Simulation summary

## Li2BaMg4 [I4/mmm]
r2SCAN meta-GGA results
width of the hyperbolic range of photon energy: 0.00 eV
chroma C*: 3
lightness L*: 88
redness a*: -3
yellowness b*: -2
least plasma energy over polarisations: 3.89 eV

## YMg3Rh [P21/m], (001) surface
r2SCAN meta-GGA results
surface energy: 0.76 J/m²

## monoclinic Lu$_{3}$BiMo$_{2}$O$_{12}$ (100) [P2]
r2SCAN+U results
surface energy: 0.87 J/m²

## orthorhombic PdGeSe [Pca2$_{1}$]
HSE06 with spin-orbit coupling results
excess of the least direct gap over the band gap by HSE06 with spin-orbit coupling: 0.52 eV
narrowing of HSE06's band gap by spin-orbit coupling: 0.03 eV

## monoclinic In$_{4}$Bi$_{3}$ [P2$_{1}$/m]
r2SCAN+rVV10 results
formation energy: -0.01 eV per atom

## hexagonal TiSe$_{2}$ [P6$_{3}$/mmc]
r2SCAN+D4 results
bulk modulus: 36 GPa

## Hf3B2N2 [R-3m], spin-orbit: if heavy
the Boltzmann equation for a metal (r2SCAN, scaled by Ziman's formula, with PBEsol's spin-orbit correction) results
phonon-limited resistivity at 77 K by Ziman's formula in r2SCAN, with any correction for spin-orbit coupling: 1.69 μΩ cm

## Mn5Fe4As2Se5 [C2/m]
r2SCAN meta-GGA results
formation energy: -0.56 eV per atom